B3LYP-D4/C-PCM with 12 explicit outer waters run on [Hg(C₆H₅N₃)(OH)(H₂O)]⁺(aq), T-shaped, singlet, ligand bound by 1 ring N, protonated at ring N; ligand, in any protonation state: benzotriazole finished: average Hg–N bond distance to the ligand ring = 2.086 Å, ⟨r(Hg–OOH)⟩ = 2.015 Å, mean Hg–O(water) bond distance = 2.745 Å, total number of HBs donated to the outer solvating waters = 4, total number of HBs accepted from the outer solvating waters = 2
B3LYP-D4/C-PCM with 12 explicit outer waters run on aqueous [Hg(C2H3N3)(OH)(H2O)2]⁺, seesaw, singlet, ligand bound by 1 ring N, protonated at ring N; ligand, in any protonation state: 1,2,4-triazole finished: average Hg–N bond distance to the ligand ring = 2.093 Å, ⟨r(Hg–OOH)⟩ = 2.020 Å, mean Hg–O(water) bond distance = 2.682 Å, total number of HBs donated to the outer solvating waters = 6, total number of HBs accepted from the outer solvating waters = 3